compound & symmetry & case & method & remark & result \\
\hline
diamond cubic silicon & Fd$\bar{3}$m & $\mathrm{Cl_{Si}}$, M$_{tot}$ = 1 μ_B at q = +2, M$_{tot}$ = 0 μ_B at q = +1 & HSE06 & the spin is unsure; may be a broken-symmetry spin state; such values missed their lab check & spectral width of the emission at T = 0 K (e⁻ capture, initial q = +2) 0.07 eV \\
CsCl-type RhAl(110) roughened by 0.75 monolayer of its own atoms on random lattice sites & - & mean of 2 samples, 100 Å² surface cell & r2SCAN & not checked against measurements; a wider cell would probably scatter more & k∥-conserving fraction of electron reflection 0.61; R$_{inter}$ (fraction of electrons reflected into another band) 0.24 \\
freestanding HfO$_{2}$ membrane with (001) faces and 6 cation layers, derived from the tetragonal P42/nmc polymorph & - & indexing cell 3.6 Å × 3.6 Å × 5.2 Å, H$_{2}$O uptake of 3 per 25 Å² per side & HSE06 on r2SCAN+rVV10 geometries & not checked against measurements; the film left that phase as it relaxed, and what it became depends on the search; some molecules are loosely bound and turn easily; sensitive to the arrangement of H & absolute difference in E$_{vac}$ between the top and bottom surfaces 0.04 eV \\
BaCu$_{2}$Ga & R$\bar{3}$m & r2SCAN lattice parameters and atomic positions & PBEsol + Boltzmann transport with a constant relaxation time & the same calculation in r2SCAN missed its lab check on Hall coefficients for a constant mean free path; so anisotropic that a polycrystal's value can lie far from the mean & ordinary low-field Hall coefficient R$_{H}$ for B ∥ a at 295 K (negative for electrons) 0.301 ×10⁻¹⁰ m³/C; weak-field ordinary Hall constant at 295 K for a c-axis field (positive if hole-like) 2.19 ×10⁻¹⁰ m³/C; direction-averaged ordinary low-field Hall coefficient R$_{H}$ at 295 K (negative for electrons) 0.932 ×10⁻¹⁰ m³/C \\
amorphous SiO$_{2}$ with a surface OH density of 4.1 nm⁻² & - & band of the twist of CH2 bonded to C and N (mixed with the rock of CH3 bonded to C; 3 modes per cell) at the reacting site after the step O-H* + Hf(NEtMe)4 → O-Hf(NEtMe)3* + HNEtMe, simulation cell of 1.5 nm² & r2SCAN+rVV10 & such values missed their lab check in r2SCAN+rVV10; one small patch, and a learned potential made the glass; the product may have lower forms & intensity-weighted ⟨ν̃_harm⟩ 1322 cm^-1 \\
amorphous Al$_{2}$O$_{3}$ layer on a bixbyite-structured In$_{2}$O$_{3}$(001) substrate & - & mean line of the regular O atoms inside the amorphous Al2O3 in a stack & r2SCAN ΔSCF on HSE06 geometries & one small model of the interface; includes this model's interface dipole & core-level O 1s binding energy (from the valence band maximum of bixbyite In2O3, calibrated to one measured line) 528.95 eV \\
amorphous In-Ga-Zn oxide (In:Ga:Zn = 5:1:6) & - & 90 O atoms, defect-free, quenched sample 3 & HSE06 on r2SCAN geometries & such values missed their lab check; a learned potential made the glass & mean absolute ¹⁷O quadrupolar coupling constant C_Q over all sites 3.15 MHz; ⟨abs(C_Q)⟩ of ¹⁷O over the 24 sites with 3 metal–O bonds each 4.49 MHz; ⟨abs(C_Q)⟩ of ¹⁷O over the 65 sites with 4 metal–O bonds each 2.68 MHz \\
NiSi$_{2}$ (nickel disilicide) & Fm$\bar{3}$m & Ni_Si–V_Si defect complex & r2SCAN & not checked against measurements & migration activation volume 4.1 Å³; attempt frequency from Vineyard theory 4.8 THz; imaginary mode frequency at the transition state (absolute value) 3.9 THz \\